Calculated properties

Task: estimate the HSE06 result for Mg₃Ga₂Si₃N₈ (space group P4̄).
Answer: computed smallest direct gap 4.75 eV

Q: What does the Wannier-Mott model (on r2SCAN's masses and permittivity) give for rock-salt TlCl (space group Fm3̄m)?
A: The Wannier-Mott exciton radius is 11.6 Å and the Wannier–Mott exciton Rydberg energy Ry* is 0.148 eV.

Q: What does PBEsol give for Li₃Ca₄OsN₄ (space group Cmmm)?
A: The maximum local magnetic moment is 0.09 μB, the magnetisation μ0M is 0.02 T, the absolute spin polarisation at the Fermi level is 43 % and the energy of the lowest non-ferromagnetic order relative to the ferromagnetic state is 6 meV per magnetic atom.

Task: estimate the r2SCAN result for SrHgO₂ (space group R3̄m).
Answer: ω_max(Γ) without LO-TO splitting 656 cm⁻¹, phonon frequency ω of the strongest Raman-active mode with 120 < ω < 400 cm⁻¹ 232 cm⁻¹, absolute Raman efficiency of the dominant line in the 120–400 cm⁻¹ window 255.9 10⁻⁹ per cm and steradian, total Raman dS/dΩ (non-LO modes, 120–400 cm⁻¹) 255.9 10⁻⁹ per cm and steradian and integrated intensity of the strongest Raman peak between 120 and 400 cm⁻¹ relative to the total above 50 cm⁻¹ (LO modes excluded) 34 %